single Cu adatom on bare rutile TiO2(110) | transition-state theory on PBEsol with r2SCAN+rVV10's prefactor (remark: the same calculation in r2SCAN+rVV10 missed its lab check on barriers; depends on the slab's thickness) | adatom hop rate per path along the second-easiest diffusion direction at 25 °C: 1.1e-10 s⁻¹ | adatom hop rate per path along the second-easiest diffusion direction at 100 °C: 4.1e-06 s⁻¹ | adatom hop rate per path along the second-easiest diffusion direction at 250 °C: 0.67 s⁻¹ | adatom hop rate per path along the second-easiest diffusion direction at 400 °C: 530 s⁻¹
isolated Ni adatom on H-terminated Si(100)-(2×1) (one H per dimer atom) | transition-state theory on PBEsol with r2SCAN+rVV10's prefactor (remark: the same calculation in r2SCAN+rVV10 missed its lab check on barriers; the adatom is metastable, as it's lower once it enters or rearranges the surface; it lies within the top layers, so is no ordinary adatom) | adatom hop rate per path along the second-easiest diffusion direction at 25 °C: 5e-19 s⁻¹ | adatom hop rate per path along the second-easiest diffusion direction at 100 °C: 8.9e-13 s⁻¹ | adatom hop rate per path along the second-easiest diffusion direction at 250 °C: 1.2e-05 s⁻¹ | adatom hop rate per path along the second-easiest diffusion direction at 400 °C: 0.11 s⁻¹
single Au adatom on bare α-quartz SiO2(0001), closed by siloxane bridges | transition-state theory on r2SCAN+rVV10 (remark: this method missed its lab check on barriers; the prefactor is assumed, and may be tenfold off; only a scale, as the barrier is under 3 kT) | adatom hop rate per path along the second-easiest diffusion direction at 25 °C: 4.9e+11 s⁻¹ | adatom hop rate per path along the second-easiest diffusion direction at 100 °C: 1e+12 s⁻¹ | adatom hop rate per path along the second-easiest diffusion direction at 250 °C: 2.6e+12 s⁻¹ | adatom hop rate per path along the second-easiest diffusion direction at 400 °C: 4.6e+12 s⁻¹
one Rh adatom on O/Mo(110) (θ_O = 0.5 ML, 2×1 order, O in threefold hollows) | transition-state theory on r2SCAN+rVV10 (remark: this method missed its lab check on barriers; the adatom is metastable, as it's lower once it enters or rearranges the surface; a lower route may have been missed; the prefactor is assumed, and may be tenfold off) | adatom hop rate per path along the second-easiest diffusion direction at 25 °C: 1.1e-16 s⁻¹ | adatom hop rate per path along the second-easiest diffusion direction at 100 °C: 5.4e-11 s⁻¹ | adatom hop rate per path along the second-easiest diffusion direction at 250 °C: 0.00018 s⁻¹ | adatom hop rate per path along the second-easiest diffusion direction at 400 °C: 0.71 s⁻¹